## Ba2GaIn3Mg4 (space group P-4m2), V_{Mg}[0] (site 2 of 3), calculated in a cell of 30 atoms
DFT-r2SCAN results
mean outward shift of the defect site's first shell of neighbours: -0.891 Å
largest shift of a host atom: 0.893 Å

## Y4PtSe2S (space group P2/m), neutral Pt vacancy, 32-atom cell
DFT-r2SCAN results
mean outward shift of the defect site's first shell of neighbours: 0.033 Å
largest shift of a host atom: 0.041 Å

## AsGa6N2P3 (space group P3m1), P_{N}[0] (site 1 of 2), calculated in a cell of 36 atoms
DFT-r2SCAN results
mean outward shift of the defect site's first shell of neighbours: 0.258 Å
largest shift of a host atom: 0.321 Å

## Mo2NbW5 (space group I4/mmm), V_{W}[0] (next to 8 W), calculated in a cell of 32 atoms
DFT-r2SCAN results
mean outward shift of the defect site's first shell of neighbours: -0.022 Å
largest shift of a host atom: 0.025 Å

## HfIn2MgO6 (space group R3), V_{Mg}[0], calculated in a cell of 40 atoms
DFT-r2SCAN results
mean outward shift of the defect site's first shell of neighbours: 0.178 Å
largest shift of a host atom: 0.237 Å

## AgGe4La2Pd3 (space group P-4m2), V_{Pd}[0] (4-fold site), calculated in a cell of 30 atoms
DFT-r2SCAN results
mean outward shift of the defect site's first shell of neighbours: 0.117 Å
largest shift of a host atom: 0.130 Å

## Ag4As3Ba2Bi (space group P-4m2), V_{Ag}[0] (site 1 of 3), calculated in a cell of 30 atoms
DFT-r2SCAN results
mean outward shift of the defect site's first shell of neighbours: 0.033 Å
largest shift of a host atom: 0.170 Å

## FeRhS4 (space group P21/c), V_{S}[0] (next to 2 Fe, 1 Rh and 1 S), calculated in a cell of 24 atoms
DFT-r2SCAN results
mean outward shift of the defect site's first shell of neighbours: 0.038 Å
largest shift of a host atom: 0.153 Å

## BaGaAl (space group P3m1), neutral Al vacancy, 54-atom cell
DFT-r2SCAN results
mean outward shift of the defect site's first shell of neighbours: 0.244 Å
largest shift of a host atom: 0.244 Å

## I4Tl2Zn (space group P21), V_{Tl}[0] (site 1 of 2), calculated in a cell of 28 atoms
DFT-r2SCAN results
mean outward shift of the defect site's first shell of neighbours: 0.059 Å
largest shift of a host atom: 0.316 Å

## Y4AuAsSe2 (space group P2/m), neutral Au vacancy, 32-atom cell
DFT-r2SCAN results
mean outward shift of the defect site's first shell of neighbours: -0.016 Å
largest shift of a host atom: 0.035 Å

## Li2MgN2Zn (space group R3m), V_{Li}[0] (site 1 of 2), calculated in a cell of 24 atoms
DFT-r2SCAN results
mean outward shift of the defect site's first shell of neighbours: -0.047 Å
largest shift of a host atom: 0.146 Å

## As2Ga6InP5 (space group R3m), V_{P}[0] (site 1 of 5), calculated in a cell of 42 atoms
DFT-r2SCAN results
mean outward shift of the defect site's first shell of neighbours: -0.127 Å
largest shift of a host atom: 0.532 Å

## AsK2Li (space group Cmcm), V_{As}[0], calculated in a cell of 32 atoms
DFT-r2SCAN results
mean outward shift of the defect site's first shell of neighbours: 0.132 Å
largest shift of a host atom: 0.162 Å

## Mo5Ta3 (space group R3m), V_{Ta}[0] (next to 4 Mo and 4 Ta), calculated in a cell of 32 atoms
DFT-r2SCAN results
mean outward shift of the defect site's first shell of neighbours: -0.067 Å
largest shift of a host atom: 0.135 Å

## Fe8Mo3Ru (space group P3m1), V_{Fe}[0] (site 2 of 4), calculated in a cell of 36 atoms
DFT-r2SCAN results
remark: doubtful
mean outward shift of the defect site's first shell of neighbours: -0.166 Å
largest shift of a host atom: 0.184 Å